{"formula": "Zr4Zn2ON", "sg": "Amm2", "xc": "optPBE-vdW", "mean atomic volume [Å^3/atom]": 15.8}
{"formula": "AuCoS₂", "sg": "R3̄m", "xc": "PET-OMat-S (machine-learned potential)", "mean atomic volume [Å^3/atom]": 17.1}
{"formula": "TaSiC₂", "sg": "P1", "xc": "SevenNet-l3i5 (machine-learned potential)", "mean atomic volume [Å^3/atom]": 12.1}
{"formula": "Zr₂TiN", "sg": "P6₃/mmc", "xc": "PET-OMat-S (machine-learned potential)", "mean atomic volume [Å^3/atom]": 16.9}